formula & symmetry & system & theory & remark & result \\
\hline
bare Mo(110) & - & reaction Mo(CO)6 → Mo(CO)5* + CO*, 1.12 nm² cell & r²SCAN+rVV10 & - & Bader charge on the reacting C atom in the transition state -0.13 e \\
Si adatom on a CrB-type ZrSi(001) surface terminated by both Si and Zr atoms & - & ideal truncation of the bulk crystal & RPBE & not checked against measurements; this ideal face wouldn't be stable in equilibrium & E$_f$,eff (300 °C, stoichiometric bulk reference) -0.60 eV \\
[Co(H$_2$PO$_4$)(H$_2$O)$_5$]⁺(aq) & - & octahedral, quartet, ligand bound by 1 phosphoryl O, protonated at phosphoryl O ×2; ligand, in any protonation state: phosphate & ωB97M-V/SMD//B3LYP-D4 with 12 explicit outer waters & - & total charge on the outer waters from IAO population analysis 0.41 e \\
amorphous Al2O3 with 7.2 OH per nm², carrying the product of O-H* + Ru(PhEt)(Et-chd) → O-Ru(PhEt)(Et-chd·H)* & - & reaction Ru(PhEt)(Et-chd·H)* + H2 → Ru(Et-chd·H)(H2)* + PhEt (with further changes of bonds), 1.11 nm² cell, gas at 10 Pa & transition-state theory on optB88-vdW//r²SCAN+rVV10 & not checked against measurements; a higher saddle may lie on the way; a lower path may exist; one patch of a glass that a learned potential made; the slab has a lower form & E$_a$(from adsorbed state, 250 °C) in the Arrhenius rate law 0.29 eV; log10 k$_{fwd}$ (k$_{fwd}$ in s⁻¹, adsorbed reactant) at 250 °C 8.9; log10 of the reactive uptake coefficient at 250 °C -3.4 \\
cyclic CH$_2$CH$_2$CH$_2$CH$_2$CHCH adsorbed on the Ru(0001) surface & - & - & rev-vdW-DF2 & - & minimum adsorbate–surface C–Ru distance 2.18 Å; minimum adsorbate–surface H–Ru distance 1.86 Å; longest C–C bond in the adsorbed species 1.54 Å; internal C-H bond length of the adsorbate 1.17 Å \\
CoSi/C/CoSi stack ((001)-oriented B20 leads, 7.8 C atoms/nm²) & - & listed in order from bottom to top, close-packed rows aligned in plane & RPBE & the same calculation in r2SCAN missed its lab check; an idealized interface; a lower structure may exist & work of separation at the weakest cut 2.31 J m⁻² \\
amorphous In-Ga-Zn oxide (In:Ga:Zn = 1:3:2) & - & O atom (bonded to 1 Ga and 2 Zn; 2.78 Å from the defect) at an O vacancy holding one H (charge +1; as H on metal; the missing O was bonded to 3 Ga; nearest metals Ga at 1.7 Å, Ga at 2.0 Å, Ga at 2.2 Å, Ga at 3.5 Å and Ga at 3.5 Å) & r2SCAN meta-GGA & not checked against measurements; a learned potential made the glass; without the cell's charged background, about 0.2 eV higher per unit of positive charge; with the core hole its sign may differ & O 1s XPS binding energy shift (initial-state approximation) referenced to the mean of all O sites in the defect-free film -0.32 eV; initial-state O 1s core-level binding energy shift relative to the same atom in the defect-free structure 0.40 eV \\
gaseous SiMe2(OiPr) & - & name: isopropoxodimethylsilicon & ωB97M-V without VV10//ωB97X-D3(BJ) & - & magnitude of the dipole moment 0.99 D \\
diamond cubic Si & Fd-3m & Pd on Si's site, net spin 1 μB at charge +1 and 0 μB at charge 0 & DD-r²SCAN & the spin is unsure; the carrier changes its orbital on the way; such barriers missed their lab check, and real ones can be far lower & Marcus barrier for valence-band hole capture by the 0 charge state 0.05 eV \\
gaseous Al(acac)2 & - & name: bis(acetylacetonato)aluminium & PBE0-D3(BJ)//ωB97X-D3(BJ) & not checked against measurements; a ground state's spin is unsure & adiabatic electron affinity 1.13 eV; negative-ion vertical detachment energy 1.10 eV \\
non-crystalline In-Zn oxide of metal composition In:Zn = 1:5 & - & Zn atom (bonded to 4 O; 3.00 Å from the defect) at interstitial H (charge -1; as H on metal; nearest metals Zn at 1.7 Å, Zn at 1.7 Å, In at 2.7 Å, In at 3.0 Å and Zn at 3.0 Å) & r2SCAN meta-GGA & such values missed their lab check; a learned potential made the glass; usually not the lowest form at this charge & QCC C_Q for Zn-67 17.4 MHz; η$_Q$ 0.57 \\
wurtzite cadmium selenide & P6$_3$mc & substitutional H impurity at the Se site & HSE06 hybrid DFT & - & d$_{min}$(H–Cd), q = +1 1.94 Å; displacement of H from the lattice site in charge state +1 0.80 Å \\
H at an interstitial site in a-Ga$_2$O$_3$ & - & - & r2SCAN meta-GGA & a learned potential made the glass; not checked against measurements; some of its traps are shallow in r2SCAN, and may ionise in a larger cell & standard deviation among sites of the energy of the hydroxyl form with two neighbouring trapped electrons minus that of the hydride form in the -1 charge state 0.45 eV \\
tetragonal Pd$_5$TlP & P4/mmm & r2SCAN-relaxed structure & GGA-PBEsol & - & mean Fermi velocity v$_F$ 6.81 ×10⁵ m/s \\
monoclinic ordered Hf$_{0.5}$Zr$_{0.5}$O$_2$ & Pc & oxygen–zirconium divacancy (V$_{O}$–V$_{Zr}$), polar orthorhombic phase, Hf and Zr in alternate (001) planes, charge -3, spin 1/2, on the O site with 1 Hf and 2 Zr at a mean 2.11 Å, about C1 symmetry, nucleus: O with 1 Zr at 1.92 Å and 1 Hf at 2.00 Å, 4.85 Å from the atom with the most spin & r²SCAN on HSE06 geometries & in a test radical the isotropic part was over 25% off the all-electron value & isotropic ¹⁷O hyperfine constant A$_{iso}$ -10.8 MHz; anisotropic ¹⁷O hyperfine coupling constant b (A∥ = a + 2b) -1.57 MHz \\
loss of H⁺ from [Zn(C$_2$HO$_4$)(H$_2$O)$_4$]⁺ to give [Zn(C$_2$O$_4$)(H$_2$O)$_4$] in water & - & ligand, in any protonation state: oxalate & ωB97M-V/SMD//B3LYP-D4 with 12 explicit outer waters & this method missed its lab check; the method's mean absolute error on like measurements is 1.6 log units & acid dissociation constant (pKa) at 25 °C 0.2; standard Gibbs energy of reaction (Δ$_r$G°) at 25 °C 1.2 kJ/mol \\
orthorhombic hafnium monosilicide (HfSi) & Pnma & (111) slab, outer planes as cut: Hf/Si/Hf/Hf at depths of 0.0/0.1/0.4/0.7 Å, axes: 6.9 × 3.8 × 5.2 Å & r²SCAN+rVV10//rev-vdW-DF2 & not checked against measurements & γ$_{surf}$ (at mid-range chemical potentials) 2.52 J m⁻² \\
a-InGaZnO$_4$ at a low density of 5.24 g/cm³ & - & 11 O atoms (those within 4 Å of the defect) at interstitial H (charge -1; as H on metal; nearest metals Zn at 1.6 Å, Zn at 1.7 Å, Ga at 2.7 Å, Zn at 3.1 Å and In at 3.1 Å) & r2SCAN meta-GGA & not checked against measurements; a learned potential made the glass; usually not the lowest form at this charge; without the cell's charged background, about 0.2 eV higher per unit of positive charge & mean initial-state chemical shift in O 1s binding energy with respect to the same sites in the defect-free host -0.11 eV \\
the aqueous cleavage of the In-N bond of In(OH)F(H2O)-NHIn(OH)2(H2O) (a cluster model of InN) by HF with H3O⁺ & - & 3 further explicit waters, etchant at 1 mol/L, its parts already together, a path on which the metal first binds the new group & PBE0-D3(BJ)/SMD//B3LYP-D4 & this method missed its lab check; the metal has fewer neighbors than in many solids, so may react far more easily than its film; the metal may hold too few waters; ωB97M-V's barriers on metals are below measured ones; forms with a further bridge, which can be much lower, were left out & maximum Gibbs energy rise from the reactants or any minimum to a later transition state at 25 °C 76.6 kJ/mol; log10 k (Eyring, per bond, k in s⁻¹, 25 °C, 1 M preassociated etchant) -0.6 \\
CH2 adsorbed on bare Co(0001) & - & coverage 1.19 per nm², intact & rev-vdW-DF2 & - & shortest C-Co bond length between adsorbate and surface 1.94 Å \\
Zr5Rh2In4 & Pbam & r2SCAN structure, axes c < a < b & LAK & - & mean Fermi velocity v$_F$ 4.96 ×10⁵ m/s \\
polar orthorhombic (Pca21) ZrO2 with Mg on 3.12% of the cation sites and compensating vacancies on 1.56% of the O sites & - & (111) film at -1% biaxial strain, one quasi-random Zr31MgO63 cell, lowest unconstrained path found for polarization reversal in 32 formula units & r²SCAN+rVV10 & not checked against measurements & ferroelectric switching barrier 26.3 meV per formula unit \\
parallel bilayer of BN midway between Ab Bc and Ab Ca stacking & - & P = 4 GPa along the layer normal, ABC notation starting at the bottom, uppercase for anion sites & HSE06-D3(BJ) on r²SCAN+rVV10 geometries & not checked against measurements; sensitive to the layer spacing, which this method didn't relax & energy (enthalpy) relative to Ab Bc stacking 8.76 meV per unit cell \\
ZnF$_2$(110) & - & reaction Zn(C2H5)* + F* → Zn vacancy + ZnF(C2H5)(g) at a top Zn atom (originally bonded to 5 F), A = 1.65 nm² per surface cell & r²SCAN+rVV10 & not checked against measurements; a state may be metastable & desorption energy (E$_{des}$) of the etch product 2.61 eV \\
aqueous reaction H2O + H16GeSi9 (SMILES [SiH2]1[SiH]2[SiH2][SiH]3[SiH2][SiH]1[SiH2][SiH]([SiH2]2)[GeH2]3) → H18GeOSi9 (SMILES O[SiH]1[SiH2][SiH]2[SiH2][SiH]([GeH3])[SiH2][SiH]([SiH2]1)[SiH2]2) & - & undissociated species, c = 1 mol/L, pure H2O as implicit solvent only & r²SCAN-D4/SMD//B3LYP-D4 & checked against only a few measurements & free-energy change ΔG from reactants to products at 25 °C -9.1 kJ/mol \\
amorphous In-Ga-Zn oxide (In:Ga:Zn = 1:1:4) & - & Zn atom (neighbours O at 1.95, 1.97 and 2.01 Å; nearest metal Zn at 3.08 Å; 1.95 Å from the defect) with the most spin in its sphere at an O vacancy (charge +1; the missing O was bonded to 3 Zn; nearest metals Zn at 1.9 Å, Zn at 1.9 Å, Zn at 2.5 Å, Zn at 3.0 Å and Zn at 3.0 Å) & r2SCAN meta-GGA & not checked against measurements; a learned potential made the glass; it may ionize in a larger cell; the isotropic part lacks core polarization; this form is never the stable one in HSE06 & isotropic ⁶⁷Zn hyperfine coupling constant 276 MHz; principal ⁶⁷Zn HFCC (smallest in magnitude) 268 MHz; intermediate-magnitude principal value of the ⁶⁷Zn hyperfine tensor 269 MHz; principal ⁶⁷Zn hyperfine coupling constant of largest magnitude 291 MHz \\
aluminum nitride (AlN) & - & O interstitial, charge state -2, free-carrier scattering neglected, defect concentration 1 × 10²⁰ cm⁻³, directionally averaged & HSE06 (partly with r²SCAN force constants) + T-matrix and Boltzmann transport & the same calculation in r2SCAN missed its lab check on dopants that give free carriers; the defect's scattering is probably a little low & lattice thermal conductivity suppression (1 − κ$_L$/κ$_L$,0) at 300 K 65 %; increase in thermal resistivity at 300 K 5.5 m K/kW \\
Pca2₁ HfO$_2$ with 12.5% Ti on the cation sites & - & ε$_{biax}$ = +2%, (111) film, one Hf$_{28}$Ti$_4$O$_{64}$ SQS, monodomain, axes: 1 long, 3 along P (P = 0 in fluorite) & r2SCAN meta-GGA & not checked against measurements & piezoelectric charge constant d$_{33}$,f of a clamped film, perpendicular to the film plane -6.58 pm/V \\
(0001)-oriented wurtzite AlN between short-circuited (110)-oriented CoAl electrodes & - & 8 cation planes thick, CsCl-type CoAl strained to fit the film, abrupt single-domain model, at the interface that the polarization points away from & r²SCAN+rVV10 & not checked against measurements & vertical distance between the outermost film cations and the electrode's surface plane 2.51 Å; vertical buckling in the electrode's terminating layer at the interface 0.13 Å; areal Bader charge density of the nearer half of the electrode 5.24 e/nm²; ⟨q$_{Bader}$⟩ of the film's outermost N atoms -2.24 e; maximum height of the film's N atoms above its outermost cation plane 0.64 Å \\
β-silicon nitride & - & substitutional Ir impurity at the Si site, charge +1, atom: N with 2 Si at 1.74 to 1.76 Å and 1 Ir at 1.84 Å, 1.8 Å from the defect & PBEsol ΔSCF on r²SCAN geometries & such values missed their lab check & N 1s binding energy shift with respect to the corresponding site in the pristine bulk 1.25 eV; N 1s binding energy minus its site-averaged value in the defect-free lattice 0.96 eV \\
non-crystalline In-Zn oxide of metal composition In:Zn = 1:1 & - & In atom (neighbours O at 2.07, 2.08, 2.12, 2.18 and 2.30 Å; nearest metal Zn at 3.04 Å), defect-free, melt-quenched sample 4 & LAK ΔSCF on r²SCAN geometries & not checked against measurements; a learned potential made the glass & In 3d chemical shift in binding energy, referenced to the average of all In sites in the defect-free film 0.05 eV \\
H_i defect in amorphous In-Ga-Zn oxide, cation ratio In:Ga:Zn = 1:3:6 & - & averaged across sites & r2SCAN meta-GGA & a learned potential made the glass; not checked against measurements; in r2SCAN it would probably ionise first at some sites & E$_a$,min of a single metal-to-metal H hop, q = -1 0.74 eV \\